First-principles data

compound & case & method & remark & result \\
\hline
amorphous SiO2 surface with 4.1 OH groups per nm² & band of the symmetric Si-Cl stretch of Cl bonded to Si (one mode per cell) at the reacting site before the step O-H* + O-SiCl3* → (O)2SiCl2* + HCl (earlier: SiCl4 binds at O-H and loses Cl as HCl), 1.5 nm² cell & r2SCAN+rVV10 & not checked against measurements; one small patch, and a learned potential made the glass; less sure, as it couples to atoms that were held & infrared intensity (per cell, field normal to the surface) 15 km/mol \\
(0001) surface of β-Si3N4 bearing 6.0 NH2 and 6.0 NH per square nanometer & band of the bend of NH bonded to two Si (the lower in wavenumber of 2 such; 3 modes per cell) at the reacting site before the step N-H* + HfI4 → N-HfI3* + HI, 1.5 nm² cell & DFT (PBEsol) & not checked against measurements; rough, from few k-points & infrared intensity (per cell, summed over both in-plane directions) 340 km/mol \\
bare Ru(0001) & band of the rock of CH3 bonded to N (mixed with the antisymmetric N-C stretch of CH3 bonded to N; the 3rd highest in wavenumber of 3 such; 2 modes per cell) at the reacting site before the step NMe2* + H* → HNMe2 (earlier: HNMe2 dissociates at a bond to H), 1.0 nm² cell & DFT (PBEsol) & not checked against measurements & infrared intensity (per cell, field normal to the surface) 0.0 km/mol \\
bare Si(100), with buckled dimers (p(2×2)) & band of the bend of CH bonded to two C and Hf (the 5th highest in wavenumber of 6 such; 2 modes per cell) at the reacting site after the step HfCp(NMe2)3 → Hf(C5H5)(NMe2)2* + NMe2*, 1.2 nm² cell & DFT (PBEsol) & not checked against measurements; the product may have lower forms & infrared intensity (per cell, field normal to the surface) 1.5 km/mol \\